At the BEEF-vdW level, Co₂Fe₉Mn in P4/mmm shows a mean density of states in a window of roughly ±0.4 eV centred on E_F of 0.958 states/eV per atom, a spin polarization near the Fermi level of 3.17 % and a max. atomic spin moment m_s of 2.860 Bohr magnetons.

According to r2SCAN, Al₄Au₂YSi in P4/nmm has a mean density of states in a window of roughly ±0.4 eV centred on E_F of 0.203 states/eV per atom.

According to LDA, Pd incorporated on the Mo sublattice in alpha-MoB₂ (12.5% Pd) has a mean density of states in a window of roughly ±0.4 eV centred on E_F of 0.423 states/eV per atom.

According to HSE06, a neutral Zn-on-Sr antisite (12-fold site) in SrCa3Zn in Cm (30-atom cell) has a mean density of states in a window of roughly ±0.4 eV centred on E_F of 0.824 states/eV per atom.

According to LDA, Ba3Hf3AsP5 in Cm has a mean density of states in a window of roughly ±0.4 eV centred on E_F of 0.224 states/eV per atom.

According to r2SCAN+rVV10, Br incorporated on the S sublattice in 1T-NbS₂ in P3̄m1 (1 in 18) has a mean density of states in a window of roughly ±0.4 eV centred on E_F of 0.408 states/eV per atom.

At the rVV10 level, Ga incorporated on the Hf sublattice (6-fold site) in TaHf₂S₅Te in P3m1 (1 in 8) shows a mean density of states in a window of roughly ±0.4 eV centred on E_F of 0.388 states/eV per atom.

At the LDA level, Si substituting for Al in Ti2AgAl3 in R-3m (1 in 12) shows a mean density of states in a window of roughly ±0.4 eV centred on E_F of 0.862 states/eV per atom and a max. atomic spin moment m_s of 0.000 Bohr magnetons.

At the SOGGA level, TiNiC in P-62m shows a mean density of states in a window of roughly ±0.4 eV centred on E_F of 0.513 states/eV per atom.

According to optB88-vdW, IrLaSb in P31m has a mean density of states in a window of roughly ±0.4 eV centred on E_F of 0.564 states/eV per atom.

According to SCAN, the neutral H interstitial in NbSi in P2₁3 (32-atom cell) has a mean density of states in a window of roughly ±0.4 eV centred on E_F of 0.410 states/eV per atom.

According to AM05, Cr₂Ta₄C₃ in P3m1 has a mean density of states in a window of roughly ±0.4 eV centred on E_F of 0.440 states/eV per atom.